PdV2Te6 (C2/m) by r²SCAN+D3(BJ) → unit-cell edge length a 13.88 Å, cell parameter along the b axis 3.832 Å, cell length c 8.917 Å, density ρ 6.979 g/cm^3, average nearest-neighbor distance ⟨d<sub>NN</sub>⟩ 2.669 Å, β angle of the conventional unit cell 102.2 °
Ca<sub>3</sub>Ga<sub>4</sub>Al<sub>2</sub> (C2/m) by OFR2 (remark: doubtful: it includes the strain energy of another functional's geometry) → E<sub>form</sub> -0.47 eV per atom
LaPtGa<sub>2</sub>Al (Imm2), (1 0 0) surface, 12.8 Å thick film by r²SCAN → electron work function 4.02 eV
Cd<sub>2</sub>OSe (Cmc2<sub>1</sub>), (1 1 0) surface, 10.8 Å thick film by HSEsol (remark: doubtful: this k-mesh is coarse for a metal) → E<sub>vac</sub> − E<sub>CBM</sub> 4.67 eV